According to r2SCAN+rVV10, K₂TeBr₂Cl₄ in I4/m, #87 has a Vzz(K) of -0.85 ×10²¹ V/m², a K-site field-gradient asymmetry parameter of 0.00, an abs(CQ) for K of 1.23 MHz, a highest nuclear quadrupole resonance frequency of potassium of 0.616 MHz, a Vzz(Te) of -7.47 ×10²¹ V/m² and a Te-site field-gradient asymmetry parameter of 0.00.

According to r2SCAN+rVV10, C₆H₄BClF₃NO₂ in C2/c, #15 has a Vzz(B) of 3.00 ×10²¹ V/m², a B-site field-gradient asymmetry parameter of 0.08, an abs(CQ) for B of 2.94 MHz, a highest nuclear quadrupole resonance frequency of boron of 1.47 MHz, a Vzz(N) of -8.26 ×10²¹ V/m² and a N-site field-gradient asymmetry parameter of 0.09.

At the r2SCAN+rVV10 level, Ce₄C₂Br₅ in Immm, #71 shows a Vzz(C) of -1.99 ×10²¹ V/m² and a C-site field-gradient asymmetry parameter of 0.13.

At the r2SCAN+U+rVV10 level, Rb2MnPdBr6 in Fm-3m shows a Vzz(Rb) of 0.00 ×10²¹ V/m², a Vzz(Mn) of 0.00 ×10²¹ V/m², a Vzz(Pd) of 0.00 ×10²¹ V/m², a Vzz(Br) of 33.4 ×10²¹ V/m², a Br-site field-gradient asymmetry parameter of 0.00 and an abs(CQ) for Br of 249 MHz.